Computed values

According to r2SCAN, a Br substitutional on S (site 1 of 3) in ordered SnSe1.25S0.75 [Cm] (1 out of 6) has a lattice constant a of 13.26 Å, a lattice constant b of 7.599 Å, a lattice constant c of 7.692 Å, a mean distance from the doped site to its 3 nearest neighbours of 2.905 Å and a change in volume per atom of 1.323 %.
According to PBE, TiFeO3 [R32] has a lattice constant a of 5.114 Å, a lattice constant c of 13.93 Å, a density of 4.789 g/cm³, a mean distance to the nearest neighbour of 1.990 Å and a mean distance from Ti to its 6 nearest neighbours of 2.000 Å. In the lab, TiFeO3 (ilmenite, R-3) shows a density of 4.72 g/cm³ (from specific gravity).